Relaxed structures from a DFT study of CH2OH adsorbed on Ru(10-15) precovered with 0.6 cymene per nm²

They can include metastable forms and reference structures, such as a clean host or a free molecule. Learned potentials proposed many of the starting structures, and made any amorphous part.

A slab (C11H17ORu100), relaxed in rev-vdW-DF2 with the first 50 atoms held:
129
Lattice="14.2115 0 0 -6.4626 11.9131 0 0 0 25" pbc="T T F"
Ru 7.378 0.919 6
Ru 6.086 3.301 6
Ru 4.793 5.684 6
Ru 3.501 8.067 6
Ru 2.208 10.449 6
Ru 0.273 0.148 6.134
Ru -1.02 2.53 6.134
Ru -2.312 4.913 6.134
Ru -3.605 7.296 6.134
Ru -4.897 9.678 6.134
Ru 4.793 1.058 6.803
Ru 3.501 3.441 6.803
Ru 2.208 5.824 6.803
Ru 0.916 8.206 6.803
Ru -0.377 10.589 6.803
Ru 11.899 0.287 6.937
Ru 10.607 2.67 6.937
Ru 9.314 5.053 6.937
Ru 8.022 7.435 6.937
Ru 6.729 9.818 6.937
Ru 2.208 1.198 7.607
Ru 0.916 3.581 7.607
Ru -0.377 5.963 7.607
Ru -1.669 8.346 7.607
Ru -2.962 10.729 7.607
Ru 9.314 0.427 7.741
Ru 8.022 2.81 7.741
Ru 6.729 5.192 7.741
Ru 5.437 7.575 7.741
Ru 4.144 9.957 7.741
Ru -0.377 1.338 8.411
Ru -1.669 3.72 8.411
Ru -2.962 6.103 8.411
Ru -4.254 8.485 8.411
Ru -5.547 10.868 8.411
Ru 6.729 0.567 8.544
Ru 5.437 2.949 8.544
Ru 4.144 5.332 8.544
Ru 2.852 7.714 8.544
Ru 1.559 10.097 8.544
Ru 11.25 1.477 9.214
Ru 9.957 3.86 9.214
Ru 8.665 6.242 9.214
Ru 7.372 8.625 9.214
Ru 6.08 11.008 9.214
Ru 4.144 0.706 9.348
Ru 2.852 3.089 9.348
Ru 1.559 5.471 9.348
Ru 0.267 7.854 9.348
Ru -1.026 10.237 9.348
Ru 8.675 1.62 10.01
Ru 7.379 4.002 10.008
Ru 6.085 6.385 10.008
Ru 4.794 8.771 10.01
Ru 3.502 11.154 10.008
Ru 1.569 0.853 10.109
Ru 0.277 3.235 10.123
Ru -1.015 5.613 10.121
Ru -2.313 8.002 10.126
Ru -3.599 10.376 10.12
Ru 6.078 1.758 10.798
Ru 4.788 4.141 10.796
Ru 3.497 6.521 10.797
Ru 2.202 8.906 10.793
Ru 0.911 11.292 10.795
Ru 13.173 0.97 10.94
Ru 8.005 10.511 10.941
Ru 11.878 3.368 10.954
Ru 10.601 5.749 10.959
Ru 9.3 8.129 10.97
Ru 2.185 4.269 11.648
Ru 0.899 6.654 11.645
Ru -0.395 9.037 11.644
Ru 10.594 1.117 11.736
Ru 3.477 1.888 11.65
Ru 9.295 3.489 11.713
Ru 7.994 5.887 11.709
Ru 6.711 8.26 11.71
Ru 5.422 10.648 11.73
Ru -1.694 11.414 11.651
Ru 0.88 2.027 12.34
Ru -0.402 4.381 12.33
Ru -1.662 6.812 12.323
Ru -3.021 9.189 12.342
Ru -4.286 11.561 12.327
Ru 7.97 1.237 12.472
Ru 6.675 3.625 12.472
Ru 5.381 6.014 12.474
Ru 4.098 8.386 12.476
Ru 2.804 10.776 12.47
Ru 12.606 2.187 13.091
Ru 8.694 9.394 13.119
Ru 7.473 11.722 13.123
Ru 5.484 1.425 13.235
Ru 4.188 3.816 13.234
Ru 11.294 4.564 13.163
Ru 2.901 6.203 13.235
Ru 9.984 6.952 13.165
Ru 1.628 8.594 13.234
Ru 0.316 10.96 13.231
H -0.749 7.31 14.278
H 6.629 8.815 14.448
H 7.221 4.746 14.753
O 7.359 9.34 14.872
C 6.913 10.747 14.896
H 8.102 3.213 15.057
H 5.83 10.77 15.078
C 10.541 4.264 15.236
C 9.322 4.991 15.193
C 9.341 6.416 15.219
C 8.025 4.271 15.347
C -2.415 4.964 15.302
C -2.385 6.391 15.302
C -3.615 7.116 15.299
H 0.297 5.4 15.369
C -1.063 7.124 15.356
H -1.812 9.187 15.409
H 10.501 3.197 15.467
H 8.417 6.944 15.463
H -1.521 4.412 15.586
H -3.617 8.164 15.594
H 7.469 11.215 15.723
C 0.079 6.304 15.96
H 0.999 6.908 15.967
C -1.152 8.518 15.982
H -0.153 8.982 15.984
H 7.702 4.314 16.403
H -0.147 6.007 16.997
H -1.511 8.466 17.022

A slab (C11H17ORu100), relaxed in rev-vdW-DF2 with the first 50 atoms held:
129
Lattice="14.2115 0 0 -6.4626 11.9131 0 0 0 25" pbc="T T F"
Ru 7.378 0.919 6
Ru 6.086 3.301 6
Ru 4.793 5.684 6
Ru 3.501 8.067 6
Ru 2.208 10.449 6
Ru 0.273 0.148 6.134
Ru -1.02 2.53 6.134
Ru -2.312 4.913 6.134
Ru -3.605 7.296 6.134
Ru -4.897 9.678 6.134
Ru 4.793 1.058 6.803
Ru 3.501 3.441 6.803
Ru 2.208 5.824 6.803
Ru 0.916 8.206 6.803
Ru -0.377 10.589 6.803
Ru 11.899 0.287 6.937
Ru 10.607 2.67 6.937
Ru 9.314 5.053 6.937
Ru 8.022 7.435 6.937
Ru 6.729 9.818 6.937
Ru 2.208 1.198 7.607
Ru 0.916 3.581 7.607
Ru -0.377 5.963 7.607
Ru -1.669 8.346 7.607
Ru -2.962 10.729 7.607
Ru 9.314 0.427 7.741
Ru 8.022 2.81 7.741
Ru 6.729 5.192 7.741
Ru 5.437 7.575 7.741
Ru 4.144 9.957 7.741
Ru -0.377 1.338 8.411
Ru -1.669 3.72 8.411
Ru -2.962 6.103 8.411
Ru -4.254 8.485 8.411
Ru -5.547 10.868 8.411
Ru 6.729 0.567 8.544
Ru 5.437 2.949 8.544
Ru 4.144 5.332 8.544
Ru 2.852 7.714 8.544
Ru 1.559 10.097 8.544
Ru 11.25 1.477 9.214
Ru 9.957 3.86 9.214
Ru 8.665 6.242 9.214
Ru 7.372 8.625 9.214
Ru 6.08 11.008 9.214
Ru 4.144 0.706 9.348
Ru 2.852 3.089 9.348
Ru 1.559 5.471 9.348
Ru 0.267 7.854 9.348
Ru -1.026 10.237 9.348
Ru 8.674 1.62 10.011
Ru 7.379 4.003 10.007
Ru 6.087 6.386 10.013
Ru 4.791 8.768 10.01
Ru 3.501 11.15 10.009
Ru 1.568 0.854 10.111
Ru 0.28 3.235 10.125
Ru -1.018 5.615 10.124
Ru -2.31 7.997 10.128
Ru -3.597 10.381 10.121
Ru 6.082 1.761 10.797
Ru 4.791 4.14 10.796
Ru 3.498 6.523 10.799
Ru 2.203 8.908 10.796
Ru 0.913 11.292 10.797
Ru 13.18 0.978 10.945
Ru 11.886 3.367 10.947
Ru 10.603 5.757 10.934
Ru 8.004 10.51 10.943
Ru 9.3 8.127 10.963
Ru 2.19 4.272 11.647
Ru 0.892 6.649 11.649
Ru -0.401 9.037 11.649
Ru -1.686 11.419 11.648
Ru 10.592 1.114 11.715
Ru 3.479 1.888 11.651
Ru 9.287 3.48 11.716
Ru 7.99 5.889 11.718
Ru 6.711 8.263 11.708
Ru 5.422 10.65 11.723
Ru 0.881 2.024 12.341
Ru -0.396 4.38 12.33
Ru -1.651 6.819 12.341
Ru -3.022 9.203 12.333
Ru -4.289 11.561 12.326
Ru 7.971 1.245 12.476
Ru 6.68 3.625 12.474
Ru 5.386 6.009 12.477
Ru 4.093 8.387 12.479
Ru 2.801 10.773 12.474
Ru 12.598 2.196 13.117
Ru 11.293 4.571 13.135
Ru 8.688 9.385 13.114
Ru 7.478 11.719 13.118
Ru 5.491 1.433 13.236
Ru 4.196 3.818 13.234
Ru 2.9 6.202 13.236
Ru 10.011 6.984 13.167
Ru 1.613 8.584 13.237
Ru 0.319 10.962 13.234
H 6.599 8.822 14.431
H 11.3 1.467 14.486
H 8.538 4.641 14.91
H -1.349 7.021 14.941
O 7.324 9.346 14.866
C 6.884 10.752 14.882
C 9.496 5.16 14.999
C -2.314 6.495 14.961
H 5.797 10.778 15.049
C 10.673 4.355 15.209
C -2.29 5.066 15.164
C 9.475 6.573 15.232
C -3.49 7.284 15.236
H -2.545 9.23 15.285
H 12.61 2.417 15.434
C 11.589 1.974 15.458
H 9.538 2.583 15.471
H -1.348 4.603 15.465
H 8.547 7.061 15.536
H -4.269 9.241 15.737
H 7.428 11.219 15.719
C 10.503 2.983 15.837
C -3.334 8.666 15.809
H 11.644 1.136 16.169
H -3.051 8.6 16.875
C 10.413 3.139 17.366
H 9.621 3.85 17.642
H 10.188 2.173 17.842
H 11.365 3.512 17.776

A slab (C11H17ORu100), relaxed in rev-vdW-DF2 with the first 50 atoms held:
129
Lattice="14.2115 0 0 -6.4626 11.9131 0 0 0 25" pbc="T T F"
Ru 7.378 0.919 6
Ru 6.086 3.301 6
Ru 4.793 5.684 6
Ru 3.501 8.067 6
Ru 2.208 10.449 6
Ru 0.273 0.148 6.134
Ru -1.02 2.53 6.134
Ru -2.312 4.913 6.134
Ru -3.605 7.296 6.134
Ru -4.897 9.678 6.134
Ru 4.793 1.058 6.803
Ru 3.501 3.441 6.803
Ru 2.208 5.824 6.803
Ru 0.916 8.206 6.803
Ru -0.377 10.589 6.803
Ru 11.899 0.287 6.937
Ru 10.607 2.67 6.937
Ru 9.314 5.053 6.937
Ru 8.022 7.435 6.937
Ru 6.729 9.818 6.937
Ru 2.208 1.198 7.607
Ru 0.916 3.581 7.607
Ru -0.377 5.963 7.607
Ru -1.669 8.346 7.607
Ru -2.962 10.729 7.607
Ru 9.314 0.427 7.741
Ru 8.022 2.81 7.741
Ru 6.729 5.192 7.741
Ru 5.437 7.575 7.741
Ru 4.144 9.957 7.741
Ru -0.377 1.338 8.411
Ru -1.669 3.72 8.411
Ru -2.962 6.103 8.411
Ru -4.254 8.485 8.411
Ru -5.547 10.868 8.411
Ru 6.729 0.567 8.544
Ru 5.437 2.949 8.544
Ru 4.144 5.332 8.544
Ru 2.852 7.714 8.544
Ru 1.559 10.097 8.544
Ru 11.25 1.477 9.214
Ru 9.957 3.86 9.214
Ru 8.665 6.242 9.214
Ru 7.372 8.625 9.214
Ru 6.08 11.008 9.214
Ru 4.144 0.706 9.348
Ru 2.852 3.089 9.348
Ru 1.559 5.471 9.348
Ru 0.267 7.854 9.348
Ru -1.026 10.237 9.348
Ru 8.676 1.627 10.013
Ru 7.386 4.006 10.013
Ru 6.086 6.382 10.011
Ru 4.792 8.767 10.009
Ru 3.499 11.154 10.006
Ru 1.566 0.853 10.121
Ru 0.273 3.225 10.115
Ru -1.015 5.617 10.11
Ru -2.314 8 10.12
Ru -3.6 10.378 10.123
Ru 6.078 1.759 10.795
Ru 4.785 4.147 10.793
Ru 3.481 6.518 10.813
Ru 2.202 8.914 10.801
Ru 0.912 11.289 10.791
Ru 11.873 3.366 10.93
Ru 10.588 5.737 10.935
Ru 13.175 0.971 10.951
Ru 9.292 8.133 10.951
Ru 8.014 10.514 10.958
Ru 3.478 1.891 11.644
Ru 2.177 4.266 11.64
Ru 0.894 6.649 11.626
Ru -0.405 9.03 11.64
Ru -1.69 11.414 11.648
Ru 10.587 1.112 11.741
Ru 8.002 5.885 11.739
Ru 6.705 8.252 11.709
Ru 5.409 10.654 11.707
Ru 9.291 3.498 11.756
Ru 0.857 2.042 12.331
Ru -0.424 4.405 12.323
Ru -1.703 6.781 12.331
Ru -2.992 9.146 12.335
Ru -4.25 11.576 12.321
Ru 7.97 1.241 12.471
Ru 6.673 3.633 12.471
Ru 5.367 6.003 12.475
Ru 4.115 8.418 12.467
Ru 2.797 10.784 12.473
Ru 12.574 2.244 13.08
Ru 11.295 4.583 13.088
Ru 10.029 6.939 13.082
Ru 5.5 1.438 13.231
Ru 4.201 3.8 13.229
Ru 8.706 9.333 13.162
Ru 0.31 10.967 13.23
Ru 7.387 11.728 13.158
Ru 2.914 6.17 13.305
Ru 1.571 8.61 13.26
H 3.049 0.261 14.281
H 0.606 5.97 14.592
H 4.698 9.302 14.602
C 2.076 7.243 14.965
H 5.644 7.847 15.091
H 1.81 2.16 15.216
O 1.417 5.993 15.165
H 1.366 8.135 15.17
C 8.001 9.051 15.243
C 6.745 9.706 15.165
C 6.68 11.132 15.183
C 5.486 8.916 15.291
C -4.998 9.825 15.278
C -5.055 11.256 15.296
C -6.323 11.904 15.315
C 2.686 0.151 15.353
H 5.716 11.602 15.389
H 8.022 7.989 15.5
H 0.073 1.033 15.625
H -4.071 9.33 15.56
H -2.323 10.43 15.569
H 2.877 7.317 15.713
H 3.466 2.108 15.833
C 2.498 1.582 15.854
H 4.716 0.102 16.096
C -2.628 11.356 16.079
H 5.075 9.032 16.311
H 2.121 1.599 16.89
H -2.902 11.118 17.119

A slab (C11H17ORu100), relaxed in rev-vdW-DF2 with the first 50 atoms held:
129
Lattice="14.2115 0 0 -6.4626 11.9131 0 0 0 25" pbc="T T F"
Ru 7.378 0.919 6
Ru 6.086 3.301 6
Ru 4.793 5.684 6
Ru 3.501 8.067 6
Ru 2.208 10.449 6
Ru 0.273 0.148 6.134
Ru -1.02 2.53 6.134
Ru -2.312 4.913 6.134
Ru -3.605 7.296 6.134
Ru -4.897 9.678 6.134
Ru 4.793 1.058 6.803
Ru 3.501 3.441 6.803
Ru 2.208 5.824 6.803
Ru 0.916 8.206 6.803
Ru -0.377 10.589 6.803
Ru 11.899 0.287 6.937
Ru 10.607 2.67 6.937
Ru 9.314 5.053 6.937
Ru 8.022 7.435 6.937
Ru 6.729 9.818 6.937
Ru 2.208 1.198 7.607
Ru 0.916 3.581 7.607
Ru -0.377 5.963 7.607
Ru -1.669 8.346 7.607
Ru -2.962 10.729 7.607
Ru 9.314 0.427 7.741
Ru 8.022 2.81 7.741
Ru 6.729 5.192 7.741
Ru 5.437 7.575 7.741
Ru 4.144 9.957 7.741
Ru -0.377 1.338 8.411
Ru -1.669 3.72 8.411
Ru -2.962 6.103 8.411
Ru -4.254 8.485 8.411
Ru -5.547 10.868 8.411
Ru 6.729 0.567 8.544
Ru 5.437 2.949 8.544
Ru 4.144 5.332 8.544
Ru 2.852 7.714 8.544
Ru 1.559 10.097 8.544
Ru 11.25 1.477 9.214
Ru 9.957 3.86 9.214
Ru 8.665 6.242 9.214
Ru 7.372 8.625 9.214
Ru 6.08 11.008 9.214
Ru 4.144 0.706 9.348
Ru 2.852 3.089 9.348
Ru 1.559 5.471 9.348
Ru 0.267 7.854 9.348
Ru -1.026 10.237 9.348
Ru 8.675 1.62 10.01
Ru 7.379 4.003 10.008
Ru 6.084 6.385 10.008
Ru 4.794 8.771 10.01
Ru 3.502 11.154 10.008
Ru 1.569 0.854 10.109
Ru 0.277 3.235 10.124
Ru -1.015 5.613 10.121
Ru -2.313 8.003 10.126
Ru -3.599 10.376 10.12
Ru 6.078 1.758 10.798
Ru 4.788 4.141 10.796
Ru 3.497 6.521 10.797
Ru 2.202 8.906 10.793
Ru 0.911 11.292 10.795
Ru 13.173 0.97 10.94
Ru 8.005 10.511 10.941
Ru 11.878 3.369 10.954
Ru 10.602 5.749 10.959
Ru 9.3 8.129 10.97
Ru 3.477 1.888 11.65
Ru 2.185 4.269 11.648
Ru 0.898 6.654 11.645
Ru -0.395 9.037 11.643
Ru 10.594 1.117 11.735
Ru 9.295 3.489 11.713
Ru 7.994 5.888 11.709
Ru 6.711 8.26 11.71
Ru 5.422 10.648 11.73
Ru -1.694 11.414 11.651
Ru 0.88 2.027 12.34
Ru -0.402 4.382 12.33
Ru -1.662 6.813 12.323
Ru -3.021 9.19 12.341
Ru -4.286 11.561 12.327
Ru 7.97 1.237 12.472
Ru 6.675 3.625 12.473
Ru 5.381 6.014 12.475
Ru 4.098 8.386 12.476
Ru 2.804 10.776 12.47
Ru 12.605 2.188 13.092
Ru 8.694 9.395 13.119
Ru 7.472 11.723 13.123
Ru 5.484 1.425 13.235
Ru 4.188 3.816 13.234
Ru 11.295 4.565 13.164
Ru 2.901 6.203 13.235
Ru 9.982 6.952 13.165
Ru 1.628 8.593 13.234
Ru 0.317 10.96 13.231
H -0.758 7.327 14.279
H 6.629 8.815 14.448
H 7.232 4.713 14.742
O 7.359 9.34 14.871
C 6.913 10.747 14.896
H 8.127 3.192 15.065
H 5.829 10.77 15.078
C 10.554 4.27 15.24
C 9.328 4.984 15.193
C 9.331 6.409 15.216
C 8.038 4.251 15.346
C -2.409 4.984 15.297
C -2.395 6.412 15.302
C -3.633 7.123 15.303
H 0.299 5.453 15.415
C -1.082 7.16 15.357
H -1.857 9.214 15.366
H 10.526 3.204 15.476
H 8.4 6.928 15.455
H -1.508 4.443 15.58
H -3.648 8.17 15.599
H 7.469 11.214 15.724
C 0.061 6.363 15.988
H 0.974 6.979 16
C -1.191 8.564 15.954
H -0.198 9.041 15.951
H 7.707 4.302 16.399
H -0.176 6.078 17.027
H -1.554 8.529 16.994

A slab (C10H14Ru100), relaxed in rev-vdW-DF2 with the first 50 atoms held:
124
Lattice="14.2115 0 0 -6.4626 11.9131 0 0 0 25" pbc="T T F"
Ru 7.378 0.919 6
Ru 6.086 3.301 6
Ru 4.793 5.684 6
Ru 3.501 8.067 6
Ru 2.208 10.449 6
Ru 0.273 0.148 6.134
Ru -1.02 2.53 6.134
Ru -2.312 4.913 6.134
Ru -3.605 7.296 6.134
Ru -4.897 9.678 6.134
Ru 4.793 1.058 6.803
Ru 3.501 3.441 6.803
Ru 2.208 5.824 6.803
Ru 0.916 8.206 6.803
Ru -0.377 10.589 6.803
Ru 11.899 0.287 6.937
Ru 10.607 2.67 6.937
Ru 9.314 5.053 6.937
Ru 8.022 7.435 6.937
Ru 6.729 9.818 6.937
Ru 2.208 1.198 7.607
Ru 0.916 3.581 7.607
Ru -0.377 5.963 7.607
Ru -1.669 8.346 7.607
Ru -2.962 10.729 7.607
Ru 9.314 0.427 7.741
Ru 8.022 2.81 7.741
Ru 6.729 5.192 7.741
Ru 5.437 7.575 7.741
Ru 4.144 9.957 7.741
Ru -0.377 1.338 8.411
Ru -1.669 3.72 8.411
Ru -2.962 6.103 8.411
Ru -4.254 8.485 8.411
Ru -5.547 10.868 8.411
Ru 6.729 0.567 8.544
Ru 5.437 2.949 8.544
Ru 4.144 5.332 8.544
Ru 2.852 7.714 8.544
Ru 1.559 10.097 8.544
Ru 11.25 1.477 9.214
Ru 9.957 3.86 9.214
Ru 8.665 6.242 9.214
Ru 7.372 8.625 9.214
Ru 6.08 11.008 9.214
Ru 4.144 0.706 9.348
Ru 2.852 3.089 9.348
Ru 1.559 5.471 9.348
Ru 0.267 7.854 9.348
Ru -1.026 10.237 9.348
Ru 8.672 1.619 10.01
Ru 7.375 4.003 10.005
Ru 6.086 6.39 10.012
Ru 4.797 8.771 10.013
Ru 3.505 11.15 10.013
Ru 1.571 0.853 10.111
Ru 0.277 3.235 10.124
Ru -1.017 5.613 10.123
Ru -2.309 7.994 10.121
Ru -3.598 10.38 10.121
Ru 6.08 1.76 10.797
Ru 4.787 4.14 10.798
Ru 3.497 6.523 10.797
Ru 2.201 8.906 10.797
Ru 0.91 11.291 10.798
Ru 13.177 0.979 10.938
Ru 11.885 3.367 10.946
Ru 10.601 5.755 10.933
Ru 7.998 10.509 10.937
Ru 9.296 8.115 10.952
Ru 2.186 4.269 11.649
Ru 0.887 6.648 11.648
Ru -0.404 9.041 11.65
Ru -1.692 11.422 11.647
Ru 10.584 1.117 11.722
Ru 3.478 1.888 11.651
Ru 9.284 3.482 11.71
Ru 7.988 5.89 11.716
Ru 6.71 8.266 11.738
Ru 5.414 10.647 11.745
Ru 0.879 2.013 12.332
Ru -0.402 4.384 12.332
Ru -1.656 6.817 12.329
Ru -3.01 9.197 12.322
Ru -4.298 11.558 12.326
Ru 7.97 1.244 12.474
Ru 6.674 3.622 12.473
Ru 5.385 6.005 12.473
Ru 4.09 8.389 12.474
Ru 2.797 10.773 12.474
Ru 12.604 2.188 13.11
Ru 11.284 4.574 13.134
Ru 8.707 9.393 13.085
Ru 7.422 11.721 13.085
Ru 5.49 1.434 13.237
Ru 4.193 3.821 13.237
Ru 2.894 6.2 13.234
Ru 10.002 6.989 13.171
Ru 1.607 8.58 13.236
Ru 0.316 10.961 13.236
H 11.453 1.458 14.582
H 8.497 4.467 14.787
C 9.403 5.063 14.925
C -2.546 6.614 15.046
H -1.632 7.221 15.066
C 10.631 4.359 15.189
C -2.397 5.176 15.169
C 9.248 6.468 15.152
C -3.789 7.281 15.3
H 12.685 2.572 15.446
H 8.253 6.869 15.357
C 11.707 2.052 15.515
H 9.617 2.518 15.466
H -1.428 4.792 15.496
H -3 9.284 15.513
H -4.773 9.18 15.659
C 10.543 2.991 15.844
C -3.824 8.662 15.892
H 11.834 1.262 16.271
H -3.741 8.608 16.992
C 10.403 3.176 17.366
H 9.558 3.839 17.602
H 11.316 3.623 17.791
H 10.23 2.209 17.86
